Simulation summary

Compound & Space group & System & Method & Remark & Result \\
\hline
S & P3$_{2}$21 & uniaxial strain ε = -1.5% along [1$\bar{1}$00] & HSE & - & computed minimum vertical band gap 3.154 eV \\
PtPd$_{2}$NiSi$_{4}$ & Pm & - & PET-OMat-S (machine-learned potential) & - & heat of formation -0.54 eV atom⁻¹ \\
CsSnClI$_{2}$ & Pmmm & - & PET-OMAD-S (machine-learned potential) & - & heat of formation -1.18 eV atom⁻¹ \\
InAlAsSb & P3m1 & -1% uniaxial strain along [11-20] & LDA & doubtful & density of electronic states g(E) within roughly 0.2 eV on either side of the Fermi level 0.045 states/eV per atom \\